First-principles data

crystal	symmetry	functional	volume per atom [Å³/atom]
LiAgCoF₆	C2/c	r²SCAN	11.4
CrMoO₄	Pnc2	r²SCAN	10.4
LiCrTcO₄	Cmc2₁	HSE06	9.9
Ta₆OsSi₂	I4/mcm	PBE	16.8